First-principles data

HSE06 run on Mo₂Te₃Se (space group R3m) finished: theoretical smallest direct band-gap energy Eg,dir = 0.58 eV, theoretical band gap with SOC = 0.39 eV
HSE06 run on BaAl2ZrO6 (space group C2/c) finished: theoretical smallest direct band-gap energy Eg,dir = 6.39 eV